Computed values

Ag2InGaTe4 in I-4, Ga-site Sn, 1 in 5 by GGA-PBE (remark: doubtful: it includes the strain energy of another functional's geometry) -> substitution energy 0.79 eV
Ca2Ti2MnO8 in C2/m by GGA-PBEsol -> maximum site-projected spin moment 2.390 μ_B
bcc Fe in Im-3m by GGA-PBE -> lattice parameter a 2.831 Å, mass density 8.175 g/cm3, nearest-neighbor distance averaged over all atoms 2.452 Å, closest atom–atom distance 2.452 Å; vs experiment: a = 2.86 Å (bcc, 298 K), density 7.87 g/cm³ (α)
CaN2 in I4/mmm, (100) surface, 8.9 Å film by GGA-PBEsol -> nearest-neighbor distance averaged over all atoms 1.614 Å, film thickness measured between the outermost atomic centers 7.290 Å, closest atom–atom distance 1.205 Å